A hydroxyl's O at interstitial H (charge +1) in amorphous InGaZnO4 was studied in LAK with a full core hole on r²SCAN geometries (remark: such values missed their lab check; a learned potential made the glass; some sites aren't minima in HSE06; some sites include a lasting rearrangement of the glass), where its O K-edge XAS onset energy averaged over 61 sites (at a cross section of 0.25 Mb, broadened by 1 eV, aligned to the experimental ZnO peak) equals 533.62 eV, its lowest O K-edge XAS onset energy among 61 sites (at a cross section of 0.25 Mb, broadened by 1 eV, aligned to the experimental ZnO peak) equals 532.44 eV, its maximum O K-edge absorption onset over 61 sites (cross-section threshold 0.25 Mb, 1 eV broadening, calibrated to the measured ZnO peak) equals 534.47 eV, its site-to-site variation in the oxygen K-edge onset (1σ, 61 sites) equals 0.39 eV, its mean O K-edge onset energy of the 4 sites coordinated by 1 Ga and 1 Zn (at a cross section of 0.25 Mb, 1 eV broadening, aligned to the experimental ZnO peak) equals 533.64 eV and its mean O K-edge onset energy of the 7 sites coordinated by 1 Ga and 2 Zn (at a cross section of 0.25 Mb, 1 eV broadening, aligned to the experimental ZnO peak) equals 534.00 eV.